Computed values

Calculations on triclinic AuPS₄ (P1̄, no. 2) with r2SCAN+rVV10 yield an elastic modulus c24 of 15.0 GPa, an elastic modulus c25 of -13.6 GPa, an elastic modulus c26 of -13.5 GPa, an elastic modulus c34 of 14.2 GPa, an elastic modulus c35 of -15.3 GPa and an elastic modulus c36 of -13.8 GPa.
With r2SCAN meta-GGA, we obtain for orthorhombic YMg₂Au (Cmcm, no. 63) an elastic modulus c11 of 78.5 GPa, an elastic modulus c12 of 69.8 GPa, an elastic modulus c13 of 55.1 GPa, an elastic modulus c22 of 93.9 GPa, an elastic modulus c23 of 40.2 GPa and an elastic modulus c33 of 84.2 GPa.
With r2SCAN+rVV10, we obtain for ScTeSe4 (C2/m) an elastic modulus c11 of 41.0 GPa, an elastic modulus c12 of 21.3 GPa, an elastic modulus c13 of 25.8 GPa, an elastic modulus c22 of 72.4 GPa, an elastic modulus c23 of 26.9 GPa and an elastic modulus c33 of 87.0 GPa.
With r2SCAN meta-GGA, we obtain for tetragonal ScNbCu (P4/nmm, no. 129) an elastic modulus c11 of 162 GPa, an elastic modulus c12 of 63.0 GPa, an elastic modulus c13 of 78.3 GPa, an elastic modulus c33 of 170 GPa, an elastic modulus c44 of 27.8 GPa and an elastic modulus c66 of 76.8 GPa.
Calculations on triclinic C₁₁H₁₈N₂O₂ (P1̄, no. 2) with r2SCAN+rVV10 yield an elastic modulus c45 of 1.6 GPa, an elastic modulus c46 of 0.0 GPa and an elastic modulus c56 of -2.1 GPa.
Calculations on Sc2PtSn (P21/m) with r2SCAN meta-GGA yield an elastic modulus c44 of 63.9 GPa, an elastic modulus c55 of 41.8 GPa, an elastic modulus c66 of 76.4 GPa, an elastic modulus c15 of 23.0 GPa, an elastic modulus c25 of 0.0 GPa and an elastic modulus c35 of -3.6 GPa.
Calculations on triclinic C₁₄H₁₀CdN₆S₂ (P1̄, no. 2) with r2SCAN+rVV10 yield an elastic modulus c45 of -4.3 GPa, an elastic modulus c46 of -0.9 GPa and an elastic modulus c56 of 0.8 GPa.
With r2SCAN+rVV10, we obtain for monoclinic TlLaP₂S₆ (P2₁/c, no. 14) an elastic modulus c11 of 44.1 GPa, an elastic modulus c12 of 21.3 GPa, an elastic modulus c13 of 16.2 GPa, an elastic modulus c22 of 44.9 GPa, an elastic modulus c23 of 28.3 GPa and an elastic modulus c33 of 66.5 GPa.
Calculations on triclinic FeW₃(PO₄)₆ (P1, no. 1) with r2SCAN+U yield an elastic modulus c24 of 13.2 GPa, an elastic modulus c25 of 13.8 GPa, an elastic modulus c26 of -2.5 GPa, an elastic modulus c34 of -2.1 GPa, an elastic modulus c35 of 5.3 GPa and an elastic modulus c36 of -0.5 GPa.
With r2SCAN meta-GGA, we obtain for tetragonal Ca₂YIn (P4mm, no. 99) an elastic modulus c11 of 55.2 GPa, an elastic modulus c12 of 6.4 GPa, an elastic modulus c13 of 25.5 GPa, an elastic modulus c33 of 36.6 GPa, an elastic modulus c44 of 26.9 GPa and an elastic modulus c66 of 20.1 GPa.
Calculations on monoclinic La₃YS₄ (C2/m, no. 12) with r2SCAN meta-GGA yield an elastic modulus c11 of 124 GPa, an elastic modulus c12 of 80.5 GPa, an elastic modulus c13 of 57.1 GPa, an elastic modulus c22 of 139 GPa, an elastic modulus c23 of 38.9 GPa and an elastic modulus c33 of 167 GPa.
With r2SCAN+rVV10, we obtain for monoclinic PdSnTe₃ (C2/m, no. 12) an elastic modulus c46 of 1.3 GPa.
Calculations on monoclinic PtCuAl₃ (P2₁/m, no. 11) with r2SCAN meta-GGA yield an elastic modulus c11 of 284 GPa, an elastic modulus c12 of 80.1 GPa, an elastic modulus c13 of 76.2 GPa, an elastic modulus c22 of 215 GPa, an elastic modulus c23 of 86.8 GPa and an elastic modulus c33 of 188 GPa.
Calculations on orthorhombic Ca₆PtAu (Amm2, no. 38) with r2SCAN meta-GGA yield an elastic modulus c11 of 47.8 GPa, an elastic modulus c12 of 23.7 GPa, an elastic modulus c13 of 14.8 GPa, an elastic modulus c22 of 49.9 GPa, an elastic modulus c23 of 24.8 GPa and an elastic modulus c33 of 35.2 GPa.
With r2SCAN meta-GGA, we obtain for triclinic ThP₄O₁₂ (P1̄, no. 2) an elastic modulus c44 of 34.1 GPa, an elastic modulus c55 of 41.6 GPa, an elastic modulus c66 of 35.4 GPa, an elastic modulus c14 of -7.1 GPa, an elastic modulus c15 of -7.4 GPa and an elastic modulus c16 of -0.9 GPa.
Calculations on monoclinic Ba₃Pd₂Sb₄ (C2/m, no. 12) with r2SCAN+rVV10 yield an elastic modulus c11 of 69.0 GPa, an elastic modulus c12 of 39.3 GPa, an elastic modulus c13 of 24.0 GPa, an elastic modulus c22 of 107 GPa, an elastic modulus c23 of 30.4 GPa and an elastic modulus c33 of 93.0 GPa.